Simulation summary

Compound  Method  Remark  Result
I41/amd Sn(100) on F-43m ZnTe(110)  r²SCAN+rVV10  this method failed a lab check: work of separation  interfacial work of separation 0.35 J/m^2
hexagonal La10Si8O3 (10-10) on a rhombohedral LiCoO2 (0001) substrate  r²SCAN+rVV10  this method failed a lab check: work of separation  interfacial work of separation 1.33 J/m^2
trigonal Si3N4 (10-10) on an orthorhombic CaBr2 (010) substrate  r²SCAN+rVV10  -  interfacial work of separation 1.24 J/m^2; smallest cross-interface atomic separation 2.19 Å; interfacial dipole -0.17 eV
tetragonal CuAl2 (101) on a cubic GaAs (110) substrate  r²SCAN+rVV10  this method failed a lab check: work of separation  interfacial work of separation 1.22 J/m^2
F-43m CdS(110) on R-3m NaYS2(10-14)  r²SCAN+rVV10  -  interfacial work of separation 0.67 J/m^2; smallest cross-interface atomic separation 2.63 Å; interfacial dipole 1.32 eV
cubic BP (111)B on a hexagonal MoSe2 (0001) substrate  r²SCAN+rVV10  -  interfacial work of separation 0.45 J/m^2; smallest cross-interface atomic separation 3.39 Å; interfacial dipole 0.50 eV
cubic Yb (110) on a cubic SiGe (110) substrate  r²SCAN+rVV10  this method failed a lab check: work of separation  interfacial work of separation 3.01 J/m^2
rhombohedral NiTiO3 (0001) on a rhombohedral InF3 (0001) substrate  r²SCAN+rVV10  -  interfacial work of separation 1.35 J/m^2; smallest cross-interface atomic separation 1.99 Å; interfacial dipole -1.17 eV
cubic Th (100) on a cubic YSe (100) substrate  r²SCAN+rVV10  -  interfacial work of separation 1.33 J/m^2; smallest cross-interface atomic separation 2.99 Å; ΔΦ (film relative to the substrate) 0.70 eV
Ir(001) on HfO2(100) (polar orthorhombic hafnia structure)  r²SCAN+rVV10  this method failed a lab check: a work of adhesion's change between two substrates  interfacial work of separation 1.97 J/m^2; work of adhesion (limited to the metal's work of cohesion) 1.97 J/m^2; equilibrium wetting angle θeq 116 degrees
orthorhombic Sr2Nb2O7 (010) on a tetragonal HgCdTe2 (100) [zincblende (110)] substrate  r²SCAN+rVV10  -  interfacial work of separation 0.23 J/m^2; smallest cross-interface atomic separation 3.21 Å; interfacial dipole 0.20 eV
orthorhombic YCuS2 (001) on a tetragonal BaS3 (101) substrate  r²SCAN+rVV10  -  interfacial work of separation 0.40 J/m^2; smallest cross-interface atomic separation 2.23 Å; interfacial dipole 0.44 eV